DFT results

Q: What does PBE give for neutral V_{Cd} (next to 4 Te) in Cd3SeTe2 (P3m1) (24-atom cell)?
A: The average displacement of first-nearest-neighbor atoms away from the defect site is -0.246 Å and the largest displacement of a host atom is 0.310 Å.

Task: estimate the rev-vdW-DF2 result for neutral V_{Hf} (3-fold site) in Hf2SSeTe2 (P3m1) (24-atom cell).
Answer: average displacement of first-nearest-neighbor atoms away from the defect site -0.024 Å and largest displacement of a host atom 0.687 Å

Task: estimate the PBEsol result for a neutral Pt-on-Ag antisite in Sr2PtAgAs2 (P-6m2) (24-atom cell).
Answer: average displacement of first-nearest-neighbor atoms away from the defect site -0.058 Å and largest displacement of a host atom 0.058 Å

Q: What does PBE give for neutral V_{Ge} (site 2 of 2) in GeSi5 (P3m1) (48-atom cell)?
A: The average displacement of first-nearest-neighbor atoms away from the defect site is -0.153 Å and the largest displacement of a host atom is 0.361 Å.

Task: estimate the r²SCAN result for neutral V_{Ag} (site 1 of 2) in Ag (C2/m) (27-atom cell).
Answer: average displacement of first-nearest-neighbor atoms away from the defect site -0.031 Å and largest displacement of a host atom 0.034 Å

Q: What does PBE give for neutral V_{Cl} (site 1 of 2) in ordered NaCl0.75Br0.25 (Immm) (under -0.75% of biaxial strain in the (100) plane, 32-atom cell)?
A: The average displacement of first-nearest-neighbor atoms away from the defect site is -0.005 Å and the largest displacement of a host atom is 0.062 Å.

Task: estimate the PBEsol result for neutral V_{K} in ordered K0.5Na0.5I (R-3m) (28-atom cell).
Answer: average displacement of first-nearest-neighbor atoms away from the defect site 0.057 Å and largest displacement of a host atom 0.090 Å

Task: estimate the PBE result for neutral V_{Mg} in NiMgF4 (Cmmm) (24-atom cell).
Answer: average displacement of first-nearest-neighbor atoms away from the defect site 0.167 Å and largest displacement of a host atom 0.208 Å

Q: What does PBEsol give for neutral Mg_{Ga} in spinel Ga2MgO4 (28-atom cell)?
A: The average displacement of first-nearest-neighbor atoms away from the defect site is 0.065 Å and the largest displacement of a host atom is 0.080 Å.

Q: What does PBE+D3(BJ) give for neutral Va_{Nb} in NbVS4 (P-6m2) (24-atom cell)?
A: The average displacement of first-nearest-neighbor atoms away from the defect site is -0.007 Å and the largest displacement of a host atom is 0.055 Å.

Q: What does PBEsol give for a neutral P vacancy in BaPd2PAs (P4/mmm) (30-atom cell)?
A: The average displacement of first-nearest-neighbor atoms away from the defect site is -0.043 Å and the largest displacement of a host atom is 0.177 Å.

Task: estimate the PBEsol result for neutral V_{Ti} in Ti2ZrHfSi8 (C222) (36-atom cell).
Answer: average displacement of first-nearest-neighbor atoms away from the defect site 0.000 Å and largest displacement of a host atom 0.081 Å

Task: estimate the LDA result for a neutral Cu vacancy in CaCuO2 (P4/mmm) (32-atom cell).
Answer: average displacement of first-nearest-neighbor atoms away from the defect site 0.099 Å and largest displacement of a host atom 0.130 Å

Task: estimate the PBE result for neutral Ge_{Se} (site 1 of 4) in SnHg4GeSe8 (C2) (28-atom cell).
Answer: average displacement of first-nearest-neighbor atoms away from the defect site -0.258 Å and largest displacement of a host atom 1.373 Å

Q: What does r²SCAN give for neutral Si_{Sn} in ordered Si0.5Ge0.25Sn0.25 (P-4m2) (32-atom cell)?
A: The average displacement of first-nearest-neighbor atoms away from the defect site is -0.174 Å and the largest displacement of a host atom is 0.175 Å.

Task: estimate the r²SCAN result for neutral V_{Y} in InSc2YN4 (I4/mmm) (32-atom cell).
Answer: average displacement of first-nearest-neighbor atoms away from the defect site 0.070 Å and largest displacement of a host atom 0.091 Å

Q: What does PBEsol give for neutral Zr_{Hf} in Zr2HfS6 (P-3m1) (36-atom cell)?
A: The average displacement of first-nearest-neighbor atoms away from the defect site is 0.010 Å and the largest displacement of a host atom is 0.016 Å.

Task: estimate the r²SCAN result for neutral V_{As} in HgKAs (P63/mmc) (24-atom cell).
Answer: average displacement of first-nearest-neighbor atoms away from the defect site -0.068 Å and largest displacement of a host atom 0.068 Å

Q: What does PBEsol give for a neutral Na-on-Bi antisite in NaBi (P4/mmm) (32-atom cell)?
A: The average displacement of first-nearest-neighbor atoms away from the defect site is 0.057 Å and the largest displacement of a host atom is 0.093 Å.

Task: estimate the PBEsol result for neutral V_{Zr} (next to 6 N) in Zr3CN2 (P-3m1) (24-atom cell).
Answer: average displacement of first-nearest-neighbor atoms away from the defect site 0.111 Å and largest displacement of a host atom 0.111 Å

Task: estimate the PBEsol result for neutral V_{N} (site 8 of 8) in ZrHf2Si3N8 (P1) (28-atom cell).
Answer: average displacement of first-nearest-neighbor atoms away from the defect site -0.085 Å and largest displacement of a host atom 0.163 Å

Task: estimate the PBEsol result for neutral V_{Si} in stishovite (SiO2) (P42/mnm) (48-atom cell).
Answer: average displacement of first-nearest-neighbor atoms away from the defect site 0.117 Å and largest displacement of a host atom 0.147 Å

Task: estimate the PBEsol result for neutral V_{As} in Ga3AsSb2 (Imm2) (30-atom cell).
Answer: average displacement of first-nearest-neighbor atoms away from the defect site -0.253 Å and largest displacement of a host atom 0.564 Å

Q: What does PBE give for neutral V_{Hf} in HfSiO4 (F-43m) (24-atom cell)?
A: The average displacement of first-nearest-neighbor atoms away from the defect site is 0.143 Å and the largest displacement of a host atom is 0.868 Å.